According to PBE, the (100) surface of ZrTiO4 (I-4m2) (5.8 Å film) has an electron affinity of 4.06 eV.
According to PBE, the (11-20) surface of GaAlO3 (R3c) (9.9 Å film) has an electron affinity of 4.89 eV.
According to revPBE, sodium hydride(1 1 0) surface (Fm-3m) (6.8 Å film) has an electron affinity of 1.20 eV.
At the r²SCAN level, α-quartz silica(0001) surface (P3_221) (7.3 Å film) shows an electron affinity of 4.45 eV. In the lab, SiO2 (phase not stated) shows an electron affinity of 0.9 eV.
According to LDA, diamond-cubic germanium(1 1 0) surface (10.1 Å film, hydrogen-capped) has an electron affinity of 3.81 eV.
At the PBEsol level, diamond cubic silicon(1 1 0) surface (Fd-3m) (15.4 Å film, hydrogen-capped) shows an electron affinity of 3.86 eV.
According to PBE, BiSi2TaO8(1 0 0) surface (I-4m2) (10.3 Å film) has an electron affinity of 4.19 eV.
At the PBE level, wurtzite cadmium telluride(10-10) surface (P6_3mc) (16.1 Å film) shows an electron affinity of 4.22 eV. In the lab, CdTe (cubic, F-43m) shows an electron affinity of 4.28 eV.
At the rSCAN level, cubic boron phosphide(1 1 0) surface (6.4 Å film) shows an electron affinity of 5.16 eV.
According to HSE06, a nanosheet of PbSb2Te4 (R-3m) (2 layers) has an electron affinity of 4.32 eV.
According to SCAN, a (11-20)-oriented film of ordered Cd0.5Zn0.5S (about 8 Å thick (on the ordered crystal's own axes), with Te for the outermost S) has an electron affinity of 3.48 eV.
At the r²SCAN level, rh-indium oxide(0001) surface (4.9 Å film) shows an electron affinity of 4.05 eV. As measured, In2O3 (Ia-3) has an electron affinity of 4.5 eV.
At the HSE06@PBE level, a nanosheet of gallium(II) sulfide (R3m) (2 layers) shows an electron affinity of 3.62 eV.
At the HSEsol level, TiSiN2O(0 1 0) surface (Cc) (11.6 Å film) shows an electron affinity of 2.94 eV.
According to LDA, silver copper sulfide(1 0 0) surface (Cmcm) (3.9 Å film) has an electron affinity of 3.28 eV.
At the r²SCAN level, ceria(1 0 0) surface (I4_1/amd) (8.5 Å film) shows an electron affinity of 3.61 eV. When CeO2 (Fm-3m) is measured, the electron affinity is 4 eV (from conduction band minimum versus vacuum).
At the PBE level, cuprite cuprous oxide(1 1 1) surface (5.0 Å film) shows an electron affinity of 4.44 eV. Experimentally, Cu2O (cuprite, Pn-3m) has an electron affinity of 3.3 eV (approximate).
According to rev-vdW-DF2, rutile-type magnesium hydride(0 0 1) surface (9.0 Å film) has an electron affinity of 2.21 eV.
At the PBEsol level, ordered Sc0.6In0.4N(0 1 0) surface (Immm) (6.9 Å film) shows an electron affinity of 3.24 eV.
At the HSE06 level, sodium orthovanadate(1 0 0) surface (I-42m) (12.5 Å film) shows an electron affinity of 2.58 eV.
At the r²SCAN level, the (010) surface of AlGaAs2 (Cm) (11.9 Å film) shows an electron affinity of 3.81 eV.
According to PBEsol, Si3Ge2Sn(11-20) surface (P3m1) (8.0 Å film, hydrogen-capped) has an electron affinity of 3.51 eV.
At the LDA level, α-cristobalite-like carbon dioxide(1 0 0) surface (P4_12_12) (8.2 Å film) shows an electron affinity of 4.28 eV.
According to LDA, the (11-20) surface of Zn2SSe (P3m1) (7.9 Å film) has an electron affinity of 4.09 eV.